MS-B86bl gives GaAlPt3Ag (space group Pmc21) (remark: doubtful: it includes the strain energy of another functional's geometry) an Ag4AlGa–Pt4AlGa mixing energy (Pmc21 endmembers as reference) of -45.62 meV atom⁻¹.